Simulation summary

We ran TASK on a V_O + NH complex near the a-HfO2/a-In2O3 interface (2.4 Å into the amorphous In2O3 from interface 1) (remark: one site in one model; a metastable level in HSE06; the glass itself may hold the carrier; the passivant doesn't stay bonded at the defect; the defect moves or rebonds away from this site; includes a wider rearrangement of the stack; the same calculation in HSE06 missed its lab check) and found that its transition level above valence band of amorphous In2O3 (+5/+4) is 0.62 eV.